Calculated properties

crystal; space group; system; functional; atomic volume [Å³/atom]
CoSrO2; I-42d; -; r2SCAN+U; 14
ScZnCH; R-3m; -; r²SCAN; 11
Ru2TiP3; Pnma; no spin; r2SCAN+rVV10; 14
ZrGaAuO4; P31m; -; r²SCAN; 13